- SiO<sub>2</sub> in Ima2, #46, +1.5% shear strain between [001] and [100]: GGA-PBE ⟨d<sub>NN</sub>⟩ 1.631 Å, shortest bond length from Si to its first coordination sphere 1.625 Å, largest Si–ligand distance in the first coordination shell 1.641 Å
- PbSiC<sub>2</sub> in P3m1, #156, P3m1 order with 12% unlike pairs: DFT-LDA energy difference ΔE with respect to the P63mc ordered configuration 40.47 meV per atom